Computed values

Formula; Space group; System; Functional; Remark; Result
SnGeSiO6; P312; (11-20) surface, 7.2 Å film; DFT (PBEsol); doubtful: this method may have relaxed the cell to another structure than the given one; ionisation energy 7.80 eV
(001) SrMgGe surface; Pnma, #62; 16.9 Å film; DFT (PBEsol); -; theoretical band gap 0.00 eV
Lu6AsS4; Cmcm, #63; -; r²SCAN+rVV10; -; ΔEf -1.89 eV/atom
Cs2PdAuO4; Amm2, #38; -; rev-vdW-DF2; -; density of states within about 0.4 eV of the Fermi energy 0.548 states/eV per atom
Y3AlO; R-3m, #166; -; DFT (PBEsol); -; average volume per atom 20.4 Å³ per atom
CoAl6Ge2; P-62m; (10-10) surface, 11.5 Å film; HSE06 hybrid DFT; doubtful: it includes the strain energy of another functional's geometry; surface energy σ 0.83 J m⁻²
BaPd2Ga; Pmmn, #59; -; r²SCAN+SOC; -; density of states within about 0.4 eV of the Fermi energy 0.361 states/eV per atom
PdNb2S6; C2/m, #12; neutral Nb vacancy defect, 27-atom cell; optB88-vdW; -; density of states within about 0.4 eV of the Fermi energy 0.258 states/eV per atom